Simulation summary

TiSHCl [R3m], biaxially strained by +1.6% in the (0001) plane, cell otherwise fixed by rVV10 → mean electron mass 2.07 electron masses
PtGeTe [Pca2$_{1}$] by HSE06 → mean electron mass 0.41 electron masses
TlPbI2Br [Pmmm], at 1 GPa by r2SCAN (remark: doubtful) → mean electron mass 0.57 electron masses
CuScSe2 [P3m1] by HSE06 → mean electron mass 0.69 electron masses
ordered Cs$_{0.5}$Rb$_{0.5}$MgSb$_{0.75}$As$_{0.25}$ [I4mm], in the Cs$_{2}$K$_{2}$Mg$_{4}$Sb$_{3}$As lattice by MVS → mean electron mass 0.34 electron masses
K$_{3}$SeO$_{4}$F [P$\bar{4}$3m] by HSE06 → mean electron mass 0.57 electron masses
ordered Hf$_{0.75}$Zr$_{0.25}$O$_{2}$ [R$\bar{3}$m], P = 10 GPa by r2SCAN → mean electron mass 1.15 electron masses
GeBi2Te4 [R-3m], -2.4% uniaxial strain along [11-20] by rVV10 → mean electron mass 0.12 electron masses
BaCu2TiS4 [I222], at 1.5 GPa by r2SCAN → mean electron mass 0.88 electron masses
AgBC$_{4}$P$_{4}$ [P$\bar{4}$3m] by r²SCAN+D4 → mean electron mass 1.80 electron masses
Li$_{2}$GeTe$_{3}$ [P1] by AK13 → mean electron mass 0.94 electron masses
PbMgSSe [Cm] by PBEsol → mean electron mass 0.19 electron masses
CdSiP$_{2}$ chalcopyrite, under biaxial strain of -1.5% in the (001) plane by LDA → mean electron mass 0.33 electron masses
LaCdPS [R$\bar{3}$m], shear strain of +3.6% between the [0001] and [1$\bar{1}$00] directions by optB88-vdW → mean electron mass 0.17 electron masses
Li$_{5}$BiO$_{5}$ [C2/m] by mBJ → mean electron mass 0.76 electron masses
Na$_{2}$PdS$_{2}$ [Cmc2$_{1}$] by vdW-DF3-opt1 → mean electron mass 0.65 electron masses
CTe$_{2}$ [Pa$\bar{3}$] by rVV10 (remark: doubtful: the result may have an error that comes from the set-up or the analysis) → mean electron mass 1.26 electron masses
Ca$_{3}$BiClBr$_{2}$ [P4/mmm] by SCAN → mean electron mass 0.40 electron masses
C$_{6}$H$_{6}$AlIO$_{2}$ [P$\bar{1}$], P = 2 GPa by AK13 (remark: doubtful) → mean electron mass 5.30 electron masses
Ca$_{6}$HfS$_{8}$ [Fm$\bar{3}$m], [111] axis strained uniaxially by +3% by PBEsol → mean electron mass 0.53 electron masses
C$_{20}$H$_{18}$ [C2] by r²SCAN+D3(BJ) → mean electron mass 3.02 electron masses
palmierite-type K$_{2}$PbMo$_{2}$O$_{8}$, in the Tl$_{2}$PbMo$_{2}$O$_{8}$ lattice by PBEsol (remark: doubtful) → mean electron mass 1.55 electron masses
ordered PbCd$_{2}$Se$_{1.5}$Te$_{1.5}$ [Cm], P = 1.5 GPa by r2SCAN → mean electron mass 0.41 electron masses
HfSn$_{2}$SSe$_{5}$ [P3m1], [1$\bar{1}$00] axis strained uniaxially by -1.5% by vdW-DF (remark: doubtful: the differences between the cells may be largely numerical noise or rounding) → mean electron mass 0.42 electron masses